Simulation summary

amorphous SiO2 with 4.1 OH per 100 Å² of surface, reaction O-H* + Ru(dmpd)2 → O-Ru(dmpd)* + Hdmpd (Ru(dmpd)2 = bis(2,4-dimethylpentadienyl)ruthenium) at a full inhibitor layer of (dimethylamino)trimethylsilane (bound by SiMe3(NMe2) + H* → SiC3H9* + C2H7N; 2.8 per nm²), less one molecule per cell,, 1.45 nm² cell, gas at 10 Pa by transition-state theory on ωB97M-V//r2SCAN+rVV10 (remark: not checked against measurements; one patch of a glass that a learned potential made; the slab has a lower form; with estimated vibrations) => Arrhenius Ea of the reaction from the adsorbed state at 250 °C 1.36 eV, log10[k(250 °C)/s⁻¹] for the adsorbed precursor state reacting 0.7, base-10 logarithm of the reverse rate coefficient in s⁻¹ at 250 °C 9.3, lg of the reactive collision probability at the surface at 250 °C -11.1